We ran ωB97X-D3(BJ) on the reaction of YCl₃ with CH₃OH to form Y(CH₃O)Cl₂ and HCl in the gas phase and found that its Y–Cl bond distance (reacting bond, first reactant) is 2.43 Å, its BO_Mayer(Y–Cl) of the reacting bond in reactant 1 is 1.02, its Hirshfeld atomic charge on yttrium in reactant 1 is 0.87 e, its H–O interatomic distance for the bond undergoing reaction in the second reactant is 0.96 Å and its Mayer bond order in reactant 2 of the H–O bond involved in the reaction is 0.98.